With PBEsol, we obtain for Ta2CoCuAl4 in R-3m a DOS near EF (about ±0.2 eV) of 0.721 states/eV per atom.

Calculations on the Ti-Co-Hg compound Ti₄CoHg in P4/mmm, No. 123 with PBEsol+SOC (remark: doubtful: the run may have ended in a false, metastable or unconverged electronic or spin state) yield a DOS near EF (about ±0.2 eV) of 0.792 states/eV per atom and a maximum atom-resolved spin moment of 0.002 μB.

With HSE06, we obtain for Hg₂ZnSb₂ (mercury zinc antimonide) in P3m1, No. 156 (-0.5% (0001) biaxial strain) a DOS near EF (about ±0.2 eV) of 0.326 states/eV per atom.

Calculations on the Rh-Co compound Rh₈Co in I4/mmm, No. 139 with LDA (VWN) (remark: doubtful: the run may have ended in a false, metastable or unconverged electronic or spin state) yield a DOS near EF (about ±0.2 eV) of 1.394 states/eV per atom.

With optB88-vdW, we obtain for delta-WN in P-6m2, No. 187 (uniaxial strain ∥ [0001]: +1.5%) a DOS near EF (about ±0.2 eV) of 0.539 states/eV per atom, a Fermi velocity averaged over the Fermi surface of 6.908 10⁵ m/s, a ΔE vs. the undeformed cell of 2.916 meV per atom and a σ_uniaxial (tensile > 0) of 6.769 GPa.

With HISS, we obtain for the Y-Co-Ni-Ga compound YCo₂NiGa₄ in R-3m, No. 166 a DOS near EF (about ±0.2 eV) of 0.343 states/eV per atom.

Calculations on NaTaF₃ (sodium tantalum fluoride) in Imma, No. 74 with LDA (remark: doubtful: a missing or small moment may come from starting with too little spin, or none) yield a DOS near EF (about ±0.2 eV) of 0.365 states/eV per atom.

Calculations on Pd6InGe in Fmmm with PBEsol yield a DOS near EF (about ±0.2 eV) of 0.471 states/eV per atom.

With PBEsol, we obtain for Nb₄P₅ (niobium phosphide) in I4/m, No. 87 (-0.5% (001) biaxial strain) a DOS near EF (about ±0.2 eV) of 0.554 states/eV per atom, a ΔE vs. the undeformed cell of 1.192 meV per atom and a mean in-plane stress σ∥ (positive = tensile) of -1.864 GPa.

Calculations on Ti4PbSiN2 in P2/m with rev-vdW-DF2 yield a DOS near EF (about ±0.2 eV) of 0.693 states/eV per atom.

With r²SCAN, we obtain for BaTiP₂ (barium titanium phosphide) in R-3m, No. 166 (at the lattice parameters of BaHfP₂) a DOS near EF (about ±0.2 eV) of 0.213 states/eV per atom and a Fermi velocity averaged over the Fermi surface of 4.355 10⁵ m/s.

With GAM, we obtain for Sn₂SSe in P-4m2, No. 115 (remark: doubtful: it relaxed to a cell whose proportions differ from the given one's by over 8%) a DOS near EF (about ±0.2 eV) of 0.752 states/eV per atom and a Fermi velocity averaged over the Fermi surface of 3.418 10⁵ m/s.

With LDA, we obtain for TaW₂S₂Se₄ in P3m1, No. 156 a DOS near EF (about ±0.2 eV) of 0.315 states/eV per atom.

With vdW-DF2, we obtain for Cu3AgSn5 in I-4m2 (remark: doubtful) a DOS near EF (about ±0.2 eV) of 0.377 states/eV per atom.

With HSE06, we obtain for the Nb-W-Mo compound NbW₅Mo in Fmm2, No. 42 (+1% (010) biaxial strain) a DOS near EF (about ±0.2 eV) of 0.331 states/eV per atom.

With PBEsol+SOC, we obtain for FeS (iron sulfide) in P-6m2, No. 187 (P = 3 GPa) (remark: not the ground state) a DOS near EF (about ±0.2 eV) of 0.984 states/eV per atom, a maximum atom-resolved spin moment of 1.968 μB and a largest orbital moment magnitude on any atom of 0.038 μB. Experimentally, FeS (hexagonal) at ambient pressure has an ordered moment of 4 μB (for Fe, neutron diffraction).

Calculations on MgSnSTe in Amm2 with vdW-DF-cx yield a DOS near EF (about ±0.2 eV) of 0.030 states/eV per atom.

Calculations on the Sc-Sn compound Sc₃Sn in Pm-3m, No. 221 with PBEsol yield a DOS near EF (about ±0.2 eV) of 1.997 states/eV per atom and a Fermi velocity averaged over the Fermi surface of 1.775 10⁵ m/s.

With LDA, we obtain for SnTe₂ (tin telluride) in R-3m, No. 166 a DOS near EF (about ±0.2 eV) of 0.527 states/eV per atom.

With HSEsol, we obtain for TaTi₂Se₆ (tantalum titanium selenide) in C2/m, No. 12 ((001) in-plane biaxial strain of -3.6%, no out-of-plane cell relaxation) a DOS near EF (about ±0.2 eV) of 0.296 states/eV per atom.

With PBEsol, we obtain for the Co-Cu compound Co₅Cu in P2/m, No. 10 (-1.5% (010) biaxial strain) a DOS near EF (about ±0.2 eV) of 1.041 states/eV per atom, a spin polarization near the Fermi level of -68.39 %, a maximum atom-resolved spin moment of 1.574 μB and a mean in-plane stress σ∥ (positive = tensile) of -6.535 GPa.

Calculations on the Nb-W compound NbW in Amm2, No. 38 (uniaxial strain ∥ [001]: -0.8%) with optB88-vdW yield a DOS near EF (about ±0.2 eV) of 0.613 states/eV per atom.

Calculations on the Pt-Cu-Al compound PtCu₃Al in Imm2, No. 44 with PBEsol+SOC yield a DOS near EF (about ±0.2 eV) of 0.312 states/eV per atom.

With r²SCAN, we obtain for the Sc-Os compound ScOs₂ in Fd-3m, No. 227 (at the lattice parameters of NpOs₂) a DOS near EF (about ±0.2 eV) of 1.035 states/eV per atom, a polycrystalline shear modulus in the Voigt-Reuss-Hill approximation of 20.80 GPa, a modulus of elasticity (Hill average) of 60.01 GPa, an elastic stiffness constant C11 of 177.6 GPa, an elastic stiffness constant C12 of 173.6 GPa and an elastic stiffness constant C44 of 60.08 GPa.

Calculations on the La-Pd-In compound La₂Pd₂In in P4/mbm, No. 127 with OFR2 (remark: doubtful) yield a DOS near EF (about ±0.2 eV) of 0.577 states/eV per atom.

Calculations on Cd₆InSb (cadmium indium antimonide) in I4/mmm, No. 139 with LDA (remark: doubtful) yield a DOS near EF (about ±0.2 eV) of 0.452 states/eV per atom.

With r2SCAN+SOC, we obtain for the W-Au compound WAu₄ in R-3m, No. 166 a DOS near EF (about ±0.2 eV) of 0.468 states/eV per atom.

Calculations on the W-Ru-Cu compound WRuCu in I4mm, No. 107 (-1% (110) biaxial strain) with PBEsol yield a DOS near EF (about ±0.2 eV) of 0.929 states/eV per atom, a Fermi velocity averaged over the Fermi surface of 2.227 10⁵ m/s, a ΔE vs. the undeformed cell of 5.159 meV per atom and a mean in-plane stress σ∥ (positive = tensile) of -5.955 GPa.

Calculations on Ta5Cr4 in I4/mmm (-3% biaxial strain in the (110) plane, other dimensions held) with r2SCAN-L yield a DOS near EF (about ±0.2 eV) of 0.784 states/eV per atom.

With AM05, we obtain for MnFePtNi in Pmmm a DOS near EF (about ±0.2 eV) of 1.266 states/eV per atom, a spin polarization near the Fermi level of 25.23 % and a maximum atom-resolved spin moment of 2.630 μB.

Calculations on CaPtN (calcium platinum nitride) in P4₂/mmc, No. 131 (at the lattice parameters of BaPtN) with LAK yield a DOS near EF (about ±0.2 eV) of 0.321 states/eV per atom.

With r²SCAN, we obtain for Mn₂Ga₂Si (manganese gallium silicide) in P-3m1, No. 164 (-2% (0001) biaxial strain) a DOS near EF (about ±0.2 eV) of 0.425 states/eV per atom, a spin polarization near the Fermi level of -29.95 % and a maximum atom-resolved spin moment of 2.439 μB.